First-principles data

aluminum nitride (AlN), Se_N, charge 0, spin 1/2, about Cs symmetry, nucleus: Al with 4 N at 1.86 to 1.90 Å, 4.96 Å from the atom with the most spin, mean of 2 alike by r2SCAN on HSE06 geometries (remark: the sign means little, as η is near 1) => quadrupole coupling eQVzz/h of ²⁷Al 2.25 MHz
theta-aluminium oxide, (Hf_Al + V_Al) complex, charge 0, spin 1, on the Al site with 4 O at a mean 1.77 Å and the Al site with 4 O at a mean 1.77 Å, about Cs symmetry, nucleus: Al with 6 O at 1.86 to 2.02 Å, 1.89 Å from the atom with the most spin, mean of 2 alike by r2SCAN on HSE06 geometries (remark: the ground state is unsure) => quadrupole coupling eQVzz/h of ²⁷Al 2.68 MHz, net spin on the atom (in its Voronoi cell) -0.006 electrons